Crystal & Case & Method & Nuclear quadrupole coupling constant (NQCC) of gallium-69 [MHz] & net unpaired spin inside the atomic Voronoi polyhedron [electrons] \\
\hline
wurtzite gallium nitride & substitutional In impurity at the Ga site adjacent to a substitutional Mn impurity at the Ga site, charge 0, spin 2, about Cs symmetry, nucleus: Ga with 4 N at 1.92 to 1.96 Å, 3.22 Å from the atom with the most spin, mean of 2 alike & DD-PBE0 on HSE06 geometries & 3.19 & 0.013 \\
beta-gallium(III) oxide & substitutional Al impurity at the Ga site adjacent to a substitutional Ca impurity at the Ga site, charge 0, spin 1/2, on the Ga site with 6 O at a mean 2.00 Å and the Ga site with 6 O at a mean 2.00 Å, about C1 symmetry, nucleus: Ga with 4 O at 1.83 to 1.87 Å, 4.19 Å from the atom with the most spin & PBEsol on HSE06 geometries & 14.7 & 0.001 \\